1. vacant O site with NH introduced, near the interface of amorphous SiO₂ on amorphous InGaZnO₄, z = 1.2 Å into amorphous InGaZnO₄, with z = 0 at interface 2: HSE06 (remark: one site in one model; a metastable level; the glass itself may hold the carrier; this method missed its lab check) thermodynamic transition level ε(+1/0) relative to the valence band maximum of amorphous InGaZnO₄ 0.31 eV